formula  symmetry  method  result
MgFe$_2$SbO$_6$  P1, no. 1  r2SCAN+U  elastic constant (C45) -7.6 GPa; elastic constant (C46) -7.2 GPa; elastic constant (C56) 10.8 GPa
Mg$_2$InGa$_6$  Immm, no. 71  r²SCAN  bulk modulus 55 GPa